Simulation summary

Task: estimate the RPBE//rev-vdW-DF2 result for splitting of chemisorbed CH2NH into adsorbed CHNH and a hydrogen adatom on Si-terminated WSi2(112) with the tetragonal structure.
Answer: intrinsic activation energy of the surface step, from the adsorbed reactant 1.16 eV and transition-state energy relative to the gas-phase reactant -0.04 eV

Task: estimate the transition-state theory on rev-vdW-DF2//r2SCAN+rVV10 result for the reaction HfCl4 → HfCl3* + Cl* at a full inhibitor layer of methanesulfonic acid (bound by MeSO3H → CH3SO3* + ½ H2; 6.1 per nm²) on clean (110) surface of tungsten (1.48 nm² cell, gas at 10 Pa) (remark: not checked against measurements; an inhibitor lifts off the surface, over an unknown barrier; from a constrained structure, not a true saddle; includes a rearrangement of the surface; the inhibitors move aside, over an unknown barrier; with estimated vibrations).
Answer: Arrhenius parameter Ea for the rate constant from the adsorbed state at 250 °C 0.50 eV, log10[k(250 °C)/s⁻¹] for the adsorbed precursor state reacting 8.3 and base-10 logarithm of the per-site forward rate in s⁻¹ at 250 °C, assuming no reverse reaction 2.4

Q: What does DFT (r2SCAN) give for O at the Σ3 (111)[1-10] symmetric tilt grain boundary of bcc Mo (most stable site, one solute atom per 0.69 nm²)?
A: The d_min(O-Mo) at the O solute is 2.12 Å, the atoms-in-molecules (AIM) charge of the O solute atom is -1.25 e and the Voronoi volume VV of solute O is 11.0 Å^3.

Q: What does HSE06+rVV10 on r2SCAN+rVV10 geometries give for one W atom on free-standing graphene with a four-atom vacancy (one C plus its three nearest neighbours removed) whose 6 rim atoms each carry one H (remark: the same calculation in r2SCAN+rVV10 missed its lab check; a lower state that displaces an atom of the sheet isn't counted)?
A: The E_ads at the most favorable site, referenced to the isolated atom, positive for binding is 2.47 eV and the relative energy of the deepest site (zero: adatom on pristine sheet) is -1.92 eV.

Q: What does hybrid DFT (HSE06) give for hydrogen interstitial in low-density a-InGaZnO4 with a density of 5.24 g cm⁻³ (168-atom sample no. 4) (remark: a learned potential made the glass; the activation energy is too high, to judge by measurements)?
A: The long-range migration enthalpy Em from the ground-state site, q = +1 is 1.32 eV.

Task: estimate the harmonic transition-state theory on RPBE//rev-vdW-DF2 result for the MoSi2(10-11) surface reaction SiBr2* → SiBr* + Br* (hexagonal crystal structure, Si-terminated slab).
Answer: log10 of the forward rate constant in s⁻¹ at 200 °C 10.4, log10 of the forward rate constant in s⁻¹ at 300 °C 10.7, log10 of the forward rate constant in s⁻¹ at 400 °C 11.0 and log₁₀ of the surface reaction probability per collision from the gas phase at 300 °C 0.0

Task: estimate the PBEsol ΔSCF on r2SCAN+rVV10 geometries result for an O atom (in Cl3H2HfO3Ti; bonded to Ti and Hf) of the adsorbed product of the step Hf-O-H* + TiCl4 → Hf-O-TiCl3* + HCl (earlier: HfCl4 binds at O-H and loses Cl as HCl, then H2O replaces the grafted group's Cl with OH, releasing HCl (three times)) on α-cristobalite SiO2 (101) with silanol number αOH = 4.9 nm⁻² (single silanols) (coverage 0.61 per nm²) (remark: its lab check passed, but had no case like this; the product may have lower forms).
Answer: O 1s XPS peak position on a binding-energy scale zeroed at the adsorbate-free surface's vacuum level and calibrated with one measured line 536.64 eV and ΔBE(O 1s) vs. the substrate peak -1.31 eV

Q: What does r2SCAN + dilute-defect thermodynamics give for a Si-on-Mo antisite defect (Si_Mo) in pentamolybdenum trisilicide (I4/mcm, tetragonal) (site of multiplicity 4 and symmetry -42m) (remark: not checked against measurements)?
A: The apparent defect formation energy at 300 °C, stoichiometric composition is 1.70 eV, the apparent activation energy of defect formation at 300 °C for a 0.2 at.% Mo excess is 2.83 eV and the apparent activation energy of defect formation at 300 °C for a 0.2 at.% Si excess is 0.00 eV.